Calculated properties

Compound  Space group  Theory  Hole effective mass mh* harmonically averaged over directions [m_0]
BaCd2PAs  P4mm  BLYP  0.376